First-principles data

With r²SCAN, we obtain for a Ga atom (bonded to 5 O; 3.29 Å from the defect) at an O vacancy holding one H (charge +1; as H on metal; the missing O was bonded to 1 Ga and 2 Zn; nearest metals Ga at 1.5 Å, Zn at 2.0 Å, Zn at 2.6 Å, Ga at 2.9 Å and Ga at 2.9 Å) in amorphous InGaZnO4 cooled from the melt at 3 K/ps (remark: not checked against measurements; a learned potential made the glass; includes a lasting rearrangement of the glass; without the cell's charged background, about 0.2 eV higher per unit of positive charge; with the core hole its sign may differ) a ΔEB(Ga 1s, initial state) with respect to the pristine-film Ga average of -0.02 eV and an initial-state contribution to the Ga 1s binding energy shift, referenced to the same atom with no defect present of -0.28 eV.